Computed values

- underdense amorphous InGaZnO<sub>4</sub> of density 5.24 g/cm³, O atom (neighbours Ga at 1.81 Å (which has 3 O), Ga at 1.94 Å (5 O), In at 2.11 Å (5 O); 4.58 Å from the defect) at an O vacancy holding one H (charge 0; as H on metal; the missing O was bonded to 1 In and 2 Zn; nearest metals Zn at 1.9 Å, In at 2.4 Å, Zn at 2.9 Å, Ga at 3.1 Å and Ga at 3.4 Å): DFT-r2SCAN (remark: a learned potential made the glass; the structure isn't a minimum in HSE06; this form is never the stable one in HSE06) net s spin on the atom (in its PAW sphere) 0.003 electrons, net p spin on the atom (in its PAW sphere) 0.056 electrons